Computed values

* Pd7InGe2 (I4/mmm), (100) slab, 8.0 Å thick: HSE06 (remark: doubtful) near-Fermi-level density of states (DOS, window half-width ≈ 0.2 eV) 0.211 states/eV per atom
* ZrTiPd (I4mm): optPBE-vdW near-Fermi-level density of states (DOS, window half-width ≈ 0.2 eV) 0.852 states/eV per atom, Fermi velocity averaged over the Fermi surface 3.110 10⁵ m/s
* Hf2CoAu (P21/m), (010) slab, 6.2 Å thick: HSE06 near-Fermi-level density of states (DOS, window half-width ≈ 0.2 eV) 0.595 states/eV per atom
* TiNiGeSi (Pmn21), (100) slab, 7.7 Å thick: vdW-DF-cx near-Fermi-level density of states (DOS, window half-width ≈ 0.2 eV) 0.514 states/eV per atom
* CaRh2GaSi (I4mm): MS0 near-Fermi-level density of states (DOS, window half-width ≈ 0.2 eV) 0.399 states/eV per atom
* CoNi2Al2, (10-11) surface slab, thickness ≈ 9 Å, indices referred to the ordered cell: PBEsol near-Fermi-level density of states (DOS, window half-width ≈ 0.2 eV) 0.951 states/eV per atom, maximum atom-resolved spin moment 0.230 μ_B
* AuIn (P63/mmc): r²SCAN+SOC near-Fermi-level density of states (DOS, window half-width ≈ 0.2 eV) 0.412 states/eV per atom, Fermi velocity averaged over the Fermi surface 10.34 10⁵ m/s
* NiBi2O6 (P42/mnm), (001) surface, 9.8 Å film: SOGGA near-Fermi-level density of states (DOS, window half-width ≈ 0.2 eV) 0.462 states/eV per atom, spin polarisation near the Fermi level -39.89 %, maximum atom-resolved spin moment 0.129 μ_B